DFT results

Crystal, Symmetry, System, Method, Remark, Result
wurtzite gallium(III) nitride, -, "Sb_Ga defect, net spin 1 μB at charge +1 and 0 μB at charge 0", HISS, such values missed their lab check, "vertical absorption energy for exciting an electron from the defect at charge 0 to the conduction band 2.46 eV; vertical luminescence energy for valence-band hole capture, initial defect charge 0 1.60 eV"
monoclinic HfO2, P21/c, "Sc on Hf's site next to interstitial H, net spin 1 μB at charge -1 and 0 μB at charge -2", DFT (r2SCAN), one charge is never the lowest (negative U); the pair isn't bound at some charges; such energies were too low in their lab check, vertical absorption energy for exciting an electron from the defect at charge -2 to the conduction band 3.88 eV
InGaZnO4, P2/m, "Re on Ga's site, with its cations ordered, net spin 2 μB at charge +2 and 3 μB at charge +1", DFT (r2SCAN), one charge would lose its carrier to a band; such energies were too low in their lab check, "vertical absorption energy for exciting an electron from the defect at charge +1 to the conduction band 1.13 eV; vertical luminescence energy for valence-band hole capture, initial defect charge +1 0.66 eV"
4H-silicon carbide, -, "B_i defect, net spin 0 μB at charge +3 and 1 μB at charge +2, in a metastable form at charge +2", DFT (r2SCAN), such energies were too low in their lab check, "vertical absorption energy for exciting an electron from the defect at charge +2 to the conduction band 2.53 eV; vertical luminescence energy for valence-band hole capture, initial defect charge +2 0.07 eV"
bixbyite In2O3, Ia-3, "vanadium (V, which isn't a vacancy) on In's site, on the In site with 6 O neighbours at a mean 2.19 Å, net spin 1 μB at charge +1 and 2 μB at charge 0", hybrid DFT (HSE06), such energies were too low in their lab check, vertical absorption energy for exciting an electron from the defect at charge 0 to the conduction band 1.35 eV
diamond cubic Si, Fd-3m, "Sb on Si's site next to a vacancy of Si, net spin 1 μB at charge 0 and 0 μB at charge -1, in a metastable form at charge 0", DFT (r2SCAN), the spin is unsure; may be a broken-symmetry spin state; it has rearranged away from the named sites; a lower electronic state was found; such energies were too low in their lab check, "vertical absorption energy for exciting an electron from the defect at charge -1 to the conduction band 0.39 eV; vertical luminescence energy for valence-band hole capture, initial defect charge -1 0.38 eV"
monoclinic gallium(III) oxide, -, "N_O defect, on the O site with 3 Ga neighbours at a mean 1.87 Å, net spin 1 μB at charge +2 and 0 μB at charge +1, in a metastable form at charge +2", HISS, the host also self-traps holes; such values missed their lab check, vertical optical transition energy for hole ionization at q = +2 2.14 eV
wurtzite AlN, P63mc, "Ge on Al's site, net spin 0 μB at charge +1 and 1 μB at charge 0", hybrid DFT (HSE06), one charge is never the lowest (negative U); such energies were too low in their lab check, "vertical absorption energy for exciting an electron from the defect at charge 0 to the conduction band 1.89 eV; vertical luminescence energy for valence-band hole capture, initial defect charge 0 3.70 eV"
ordered Hf0.5Zr0.5O2, "Pc, monoclinic", "H_i defect, net spin 0 μB at charge +1 and 1 μB at charge 0", DFT (r2SCAN), one charge is never the lowest (negative U); such energies were too low in their lab check, vertical absorption energy for exciting an electron from the defect at charge 0 to the conduction band 1.24 eV
β-silicon nitride, -, "Ir_i defect, net spin 0 μB at charge -1 and 1 μB at charge -2", DD-r²SCAN, one charge is never the lowest (negative U); such values missed their lab check, "vertical absorption energy for exciting an electron from the defect at charge -2 to the conduction band 2.96 eV; vertical luminescence energy for valence-band hole capture, initial defect charge -2 3.99 eV"
hafnon (hafnium orthosilicate), -, "P_Si defect, net spin 0 μB at charge -1 and 1 μB at charge -2", DFT (r2SCAN), it has rearranged away from the named sites; one charge is never the lowest (negative U); one charge would lose its carrier to a band; such energies were too low in their lab check, "vertical absorption energy for exciting an electron from the defect at charge -2 to the conduction band 2.08 eV; vertical luminescence energy for valence-band hole capture, initial defect charge -2 3.92 eV"
BN (boron nitride), "F-43m, cubic", "O_N defect, net spin 1 μB at charge 0 and 0 μB at charge -1", hybrid DFT (HSE06), one charge is never the lowest (negative U); such energies were too low in their lab check, "vertical absorption energy for exciting an electron from the defect at charge -1 to the conduction band 2.45 eV; vertical luminescence energy for valence-band hole capture, initial defect charge -1 3.34 eV"
monoclinic zirconium dioxide, "P21/c, monoclinic", "Te_O defect, on the O site with 4 Zr neighbours at a mean 2.21 Å, net spin 1 μB at charge +5 and 0 μB at charge +4, in a metastable form at charge +5", DFT (r2SCAN), it has rearranged away from the named sites; one charge is never the lowest (negative U); an unsure charge correction; the host also self-traps holes; such energies were too low in their lab check, vertical optical transition energy for hole ionization at q = +5 1.20 eV
low quartz (silicon dioxide), -, "(As_Si–H_i) defect complex, net spin 1 μB at charge -1 and 0 μB at charge -2, in a metastable form at charge -2", DFT (r2SCAN), it has rearranged away from the named sites; one charge is never the lowest (negative U); the pair isn't bound at some charges; one charge would lose its carrier to a band; such energies were too low in their lab check, "vertical absorption energy for exciting an electron from the defect at charge -2 to the conduction band 1.77 eV; vertical luminescence energy for valence-band hole capture, initial defect charge -2 4.84 eV"
α-Al2O3, R-3c, "Os on Al's site, net spin 1 μB at charge -2 and 0 μB at charge -3", hybrid DFT (HSE06), one charge is never the lowest (negative U); such energies were too low in their lab check, "vertical absorption energy for exciting an electron from the defect at charge -3 to the conduction band 3.79 eV; vertical luminescence energy for valence-band hole capture, initial defect charge -3 4.33 eV"
zinc-blende Si0.5Ge0.5, "F-43m, cubic", "Pt_Si defect, an ordered alloy, net spin 1 μB at charge -1 and 0 μB at charge -2", HISS, the same atoms are lower as another defect; the spin is unsure; such values missed their lab check, "vertical absorption energy for exciting an electron from the defect at charge -2 to the conduction band 0.24 eV; vertical luminescence energy for valence-band hole capture, initial defect charge -2 1.11 eV"
wurtzite zinc(II) oxide, -, "Rh_Zn defect, net spin 2 μB at charge +1 and 3 μB at charge 0", HISS, a lower electronic state was found; such values missed their lab check, "vertical absorption energy for exciting an electron from the defect at charge 0 to the conduction band 3.23 eV; vertical luminescence energy for valence-band hole capture, initial defect charge 0 0.23 eV"